Simulation summary

Crystal & Symmetry & System & Method & Remark & Result \\
\hline
hexagonal GaBr2I & No. 194 & - & SevenNet-l3i5 (machine-learned potential) & - & single-crystal elastic constant C11 10.19 GPa; single-crystal elastic constant C12 4.32 GPa; single-crystal elastic constant C13 11.37 GPa; single-crystal elastic constant C33 35.56 GPa; single-crystal elastic constant C44 0.14 GPa \\
NbInF3 & Pm-3m & - & vdW-DF3-opt1 & doubtful: the cell is unstable against strain in DFT & single-crystal elastic constant C11 146.2 GPa; single-crystal elastic constant C12 68.19 GPa; single-crystal elastic constant C44 -28.00 GPa \\
hexagonal FeCo4Mn & No. 191 & - & GGA-PBEsol & doubtful: the cell is unstable against strain in DFT & single-crystal elastic constant C11 -43.44 GPa; single-crystal elastic constant C12 -219.6 GPa; single-crystal elastic constant C13 124.3 GPa; single-crystal elastic constant C33 343.2 GPa; single-crystal elastic constant C44 8.28 GPa \\
cubic MgSn3N & No. 221 & - & PET-OMat-S (machine-learned potential) & - & single-crystal elastic constant C11 39.91 GPa; single-crystal elastic constant C12 59.03 GPa; single-crystal elastic constant C44 -7.58 GPa \\
InMoN2 & R-3m & - & PET-OMAD-S (machine-learned potential) & - & single-crystal elastic constant C11 291.3 GPa; single-crystal elastic constant C12 84.39 GPa; single-crystal elastic constant C13 31.01 GPa; single-crystal elastic constant C33 126.2 GPa; single-crystal elastic constant C44 -6.57 GPa \\
trigonal NbAl3CN3 & No. 156 & - & PET-OMat-S (machine-learned potential) & - & single-crystal elastic constant C11 470.7 GPa; single-crystal elastic constant C12 154.3 GPa; single-crystal elastic constant C13 51.05 GPa; single-crystal elastic constant C33 723.1 GPa; single-crystal elastic constant C44 -2411 GPa \\
tetragonal Hg8Ag & No. 139 & - & PET-OMAD-S (machine-learned potential) & doubtful: it relaxed to a cell whose proportions differ from the given one's by over 8% & single-crystal elastic constant C11 34.65 GPa; single-crystal elastic constant C12 55.52 GPa; single-crystal elastic constant C13 41.77 GPa; single-crystal elastic constant C33 49.32 GPa; single-crystal elastic constant C44 -10.05 GPa \\
rhombohedral Ba2PtCu & No. 160 & - & PET-OMAD-S (machine-learned potential) & - & single-crystal elastic constant C11 51.48 GPa; single-crystal elastic constant C12 23.19 GPa; single-crystal elastic constant C13 0.05 GPa; single-crystal elastic constant C33 -0.01 GPa; single-crystal elastic constant C44 -0.01 GPa \\
tetragonal BaCuPSe4 & No. 82 & at the lattice parameters of BaCuPS4 & r2SCAN meta-GGA & - & single-crystal elastic constant C11 56.06 GPa; single-crystal elastic constant C12 28.63 GPa; single-crystal elastic constant C13 40.42 GPa; single-crystal elastic constant C33 49.73 GPa; single-crystal elastic constant C44 -1.55 GPa \\
rhombohedral PbS (lead sulfide) & No. 160 & - & r2SCAN meta-GGA & doubtful: the cell is unstable against strain in DFT & single-crystal elastic constant C11 52.90 GPa; single-crystal elastic constant C12 56.90 GPa; single-crystal elastic constant C13 6.76 GPa; single-crystal elastic constant C33 48.76 GPa; single-crystal elastic constant C44 12.02 GPa \\
Ti2InGe & P4/mmm & - & PET-OMAD-S (machine-learned potential) & - & single-crystal elastic constant C11 212.9 GPa; single-crystal elastic constant C12 66.67 GPa; single-crystal elastic constant C13 84.38 GPa; single-crystal elastic constant C33 190.3 GPa; single-crystal elastic constant C44 74.13 GPa \\
Nb3TaTi4 & P4/mmm & on the lattice of Nb3TaMo4 & MACE-MPA-0 (machine-learned potential) & - & single-crystal elastic constant C11 132.2 GPa; single-crystal elastic constant C12 145.4 GPa; single-crystal elastic constant C13 146.4 GPa; single-crystal elastic constant C33 130.1 GPa; single-crystal elastic constant C44 13.39 GPa \\
tetragonal AuNiP & No. 129 & - & DFT-LDA & doubtful: the cell is unstable against strain in DFT & single-crystal elastic constant C11 195.4 GPa; single-crystal elastic constant C12 155.9 GPa; single-crystal elastic constant C13 159.8 GPa; single-crystal elastic constant C33 302.1 GPa; single-crystal elastic constant C44 -41.81 GPa \\
PdIrNi2Ge2 & P-6m2 & - & PET-OMat-S (machine-learned potential) & - & single-crystal elastic constant C11 73.32 GPa; single-crystal elastic constant C12 395.5 GPa; single-crystal elastic constant C13 108.7 GPa; single-crystal elastic constant C33 253.8 GPa; single-crystal elastic constant C44 12.89 GPa \\
CsIBr2 & P63/mmc & - & PET-MAD-S 1.6+D3(BJ) (machine-learned potential) & doubtful: it relaxed to a cell whose proportions differ from the given one's by over 8% & single-crystal elastic constant C11 19.79 GPa; single-crystal elastic constant C12 3.74 GPa; single-crystal elastic constant C13 3.03 GPa; single-crystal elastic constant C33 11.72 GPa; single-crystal elastic constant C44 -1.45 GPa \\
tetragonal RuPt2Ni2Co5 & No. 99 & - & PET-OMat-S (machine-learned potential) & - & single-crystal elastic constant C11 123.9 GPa; single-crystal elastic constant C12 245.2 GPa; single-crystal elastic constant C13 162.7 GPa; single-crystal elastic constant C33 221.6 GPa; single-crystal elastic constant C44 122.7 GPa \\
Ta6Pd7 & R-3m & on the lattice of Ta6Ni7 & EAM (force field) & - & single-crystal elastic constant C11 580.5 GPa; single-crystal elastic constant C12 395.8 GPa; single-crystal elastic constant C13 364.5 GPa; single-crystal elastic constant C33 637.1 GPa; single-crystal elastic constant C44 -4.65 GPa \\
cubic FeNi2Sb & No. 225 & - & PET-OMat-S (machine-learned potential) & not the ground state & single-crystal elastic constant C11 111.4 GPa; single-crystal elastic constant C12 123.5 GPa; single-crystal elastic constant C44 42.87 GPa \\
cubic HfMnRhNi & No. 216 & - & GGA-PBEsol & doubtful: the cell is unstable against strain in DFT & single-crystal elastic constant C11 140.1 GPa; single-crystal elastic constant C12 189.4 GPa; single-crystal elastic constant C44 77.88 GPa \\
Co6NiGe4 & P3m1 & - & SevenNet-0 (machine-learned potential) & - & single-crystal elastic constant C11 216.9 GPa; single-crystal elastic constant C12 180.0 GPa; single-crystal elastic constant C13 84.87 GPa; single-crystal elastic constant C33 33.50 GPa; single-crystal elastic constant C44 17.31 GPa \\
rhombohedral LiRuO3 & No. 148 & - & SevenNet-l3i5 (machine-learned potential) & - & single-crystal elastic constant C11 139.2 GPa; single-crystal elastic constant C12 82.75 GPa; single-crystal elastic constant C13 27.54 GPa; single-crystal elastic constant C33 67.20 GPa; single-crystal elastic constant C44 0.02 GPa \\
hexagonal CaPdO3 & No. 186 & - & GGA-PBEsol & doubtful: the cell is unstable against strain in DFT & single-crystal elastic constant C11 86.65 GPa; single-crystal elastic constant C12 21.58 GPa; single-crystal elastic constant C13 18.30 GPa; single-crystal elastic constant C33 250.6 GPa; single-crystal elastic constant C44 -42.01 GPa \\
cubic IrAg & No. 221 & - & GGA-PBEsol & doubtful: the cell is unstable against strain in DFT & single-crystal elastic constant C11 183.1 GPa; single-crystal elastic constant C12 246.4 GPa; single-crystal elastic constant C44 141.4 GPa \\
trigonal PbSi5C3Ge3 & No. 156 & - & PET-MAD-S 1.6 (machine-learned potential) & - & single-crystal elastic constant C11 136.7 GPa; single-crystal elastic constant C12 45.13 GPa; single-crystal elastic constant C13 67.79 GPa; single-crystal elastic constant C33 177.8 GPa; single-crystal elastic constant C44 -82.39 GPa \\